Computed values

Al2 As1 Ga1 P2 (Imm2), (010) facet, 3.9 Å film by DFT (PBEsol) → CBM depth below vacuum 3.8 eV
strontium tungstate (C2/c), substitutional K impurity at the Sr site, 1 in 4 by r2SCAN meta-GGA → total spin magnetic moment of the cell 1 μB, maximum site-projected spin moment 0.087 μB